Within HSE06 on r2SCAN geometries, a Ga atom (bonded to 4 O at 1.81 to 1.88 Å) (the 3rd highest in coupling of 3 such) in InGaZnO₄ quenched into the amorphous state at 3 K ps⁻¹ (no defects, quench #6) (remark: such values missed their lab check; a learned potential made the glass) is found to have a ⁷¹Ga NMR quadrupolar coupling parameter C_Q of -16.0 MHz. Within r2SCAN, a Ga atom (bonded to 4 O at 1.82 to 1.94 Å) in amorphous InGaO_x (In/Ga = 1/5) (no defects, quench #4) (remark: such values missed their lab check; a learned potential made the glass) is found to have a ⁷¹Ga NMR quadrupolar coupling parameter C_Q of 17.1 MHz and a quadrupolar asymmetry parameter ηQ of 0.77. Within LAK on r2SCAN geometries, a Ga atom (bonded to 4 O; 3.25 Å from the defect) at interstitial H (charge -1; as H on metal; nearest metals In at 1.8 Å, Ga at 1.9 Å, Ga at 2.6 Å, In at 2.7 Å and Ga at 3.2 Å) in amorphous InGaO_x (In/Ga = 1/2) (remark: such values missed their lab check; a learned potential made the glass; usually not the lowest form at this charge) is found to have a ⁷¹Ga NMR quadrupolar coupling parameter C_Q of -9.8 MHz. Within HSE06 on r2SCAN geometries, a Ga atom (bonded to 4 O at 1.83 to 1.87 Å) in amorphous In-Ga-Zn-O (In:Ga:Zn = 10:1:1) (no defects, quench #7) (remark: such values missed their lab check; a learned potential made the glass) is found to have a ⁷¹Ga NMR quadrupolar coupling parameter C_Q of -11.0 MHz. Within HSE06 on r2SCAN geometries, a Ga atom (bonded to 4 O at 1.81 to 1.86 Å) in amorphous Ga-Zn oxide (Ga:Zn = 5:1) (defect-free, quenched sample 3) (remark: such values missed their lab check; a learned potential made the glass) is found to have a ⁷¹Ga NMR quadrupolar coupling parameter C_Q of 13.1 MHz. A Ga atom (bonded to 4 O; 2.93 Å from the defect) at interstitial H (charge +1; as a hydroxyl; nearest metals Ga at 2.5 Å, Ga at 2.6 Å, Ga at 2.7 Å, Zn at 2.9 Å and Ga at 2.9 Å) in amorphous GaZnO_x (Ga/Zn = 2/1) was studied in r2SCAN (remark: such values missed their lab check; a learned potential made the glass; includes a lasting rearrangement of the glass), where its ⁷¹Ga NMR quadrupolar coupling parameter C_Q equals 9.6 MHz and its quadrupolar asymmetry parameter ηQ equals 0.37. Within r2SCAN, a Ga atom (bonded to 5 O at 1.88 to 2.02 Å) in amorphous GaZnO_x (Ga/Zn = 1/1) (no defects, quench #3) (remark: such values missed their lab check; a learned potential made the glass) is found to have a ⁷¹Ga NMR quadrupolar coupling parameter C_Q of -23.5 MHz and a quadrupolar asymmetry parameter ηQ of 0.66. A Ga atom (bonded to 4 O; 2.34 Å from the defect) at interstitial H (charge -1; as a hydroxyl; nearest metals Ga at 2.3 Å, In at 2.6 Å, In at 2.8 Å, Ga at 3.0 Å and In at 3.3 Å) in amorphous InGaO_x (In/Ga = 3/1) was studied in HSE06 on r2SCAN geometries (remark: such values missed their lab check; a learned potential made the glass; the structure isn't a minimum in HSE06; it may ionize in a larger cell; metals trap two of the electrons, and in HSE06 such forms are almost never as stable as charge +1; includes a lasting rearrangement of the glass), where its ⁷¹Ga NMR quadrupolar coupling parameter C_Q equals -13.7 MHz. Within HSE06 on r2SCAN geometries, a Ga atom (bonded to 4 O; 3.55 Å from the defect) at interstitial H (charge -1; as a hydroxyl; nearest metals Zn at 2.4 Å, Zn at 2.5 Å, In at 2.7 Å, In at 2.9 Å and In at 3.0 Å) in amorphous In-Ga-Zn-O (In:Ga:Zn = 2:1:2) (remark: such values missed their lab check; a learned potential made the glass; it may ionize in a larger cell; metals trap two of the electrons, and in HSE06 such forms are almost never as stable as charge +1; includes a lasting rearrangement of the glass) is found to have a ⁷¹Ga NMR quadrupolar coupling parameter C_Q of 20.0 MHz. A Ga atom (bonded to 4 O; 2.77 Å from the defect) at interstitial H (charge +1; as a hydroxyl; nearest metals In at 2.6 Å, In at 2.6 Å, In at 2.8 Å, Ga at 2.8 Å and Ga at 3.0 Å) in amorphous In-Ga oxide (In:Ga = 2:1) was studied in HSE06 on r2SCAN geometries (remark: such values missed their lab check; a learned potential made the glass), where its ⁷¹Ga NMR quadrupolar coupling parameter C_Q equals -14.9 MHz. Within HSE06 on r2SCAN geometries, a Ga atom (bonded to 6 O at 1.92 to 2.12 Å) in amorphous In-Ga-Zn-O (In:Ga:Zn = 1:4:1) (no defects, quench #7) (remark: such values missed their lab check; a learned potential made the glass; the sign means little, as η is near 1) is found to have a ⁷¹Ga NMR quadrupolar coupling parameter C_Q of -9.6 MHz. A Ga atom (bonded to 4 O; 3.48 Å from the defect) at interstitial H (charge +1; as a hydroxyl; nearest metals Ga at 2.5 Å, Zn at 2.6 Å, Zn at 2.7 Å, Ga at 2.8 Å and Zn at 3.0 Å) in amorphous Ga-Zn oxide (Ga:Zn = 1:2) was studied in r2SCAN (remark: such values missed their lab check; a learned potential made the glass; includes a lasting rearrangement of the glass), where its ⁷¹Ga NMR quadrupolar coupling parameter C_Q equals 12.0 MHz and its quadrupolar asymmetry parameter ηQ equals 0.43.